Simulation summary

Task: estimate the mBEEF result for Y2GeAs (Cmcm).
Answer: calculated band gap 0.00 eV

Q: What does HSE06 give for the (010) surface of GaAlN2 (Pna21) (9.4 Å film) (remark: doubtful: the run may have ended in a false, metastable or unconverged electronic or spin state)?
A: The ionization potential is 6.58 eV.